crystal  space group  system  method  work function [eV]
TiRhSi  Pnma  (100) surface, 9.3 Å film  r2SCAN+SOC  3.4